Simulation summary

TaNb6Pd (space group I4/mmm) / PBEsol / DOS within ~0.4 eV of EF: 0.896 states/eV per atom
GeSi2Ti5 (space group Ama2), Si(i)[0] defect, 32-atom simulation cell / r2SCAN / DOS within ~0.4 eV of EF: 0.627 states/eV per atom
Nb2Sn (space group I4/mmm), neutral Sn vacancy, 27-atom cell / HSE06 / DOS within ~0.4 eV of EF: 0.533 states/eV per atom
Nb5Pd2 (space group I4/mmm), neutral H interstitial, 35-atom cell / HSE06 / DOS within ~0.4 eV of EF: 0.672 states/eV per atom